Simulation summary

With PBEsol, we obtain for discandium carbide [No. 166] an elastic stiffness constant C<sub>13</sub> of 26.95 GPa, an elastic stiffness constant C<sub>33</sub> of 133.2 GPa, an elastic stiffness constant C<sub>44</sub> of 22.73 GPa, a Poisson's ratio (Voigt–Reuss–Hill average) of 0.273, a v<sub>L</sub> (polycrystal) of 6.602 km s⁻¹ and a S-wave velocity of the polycrystalline material of 3.689 km s⁻¹.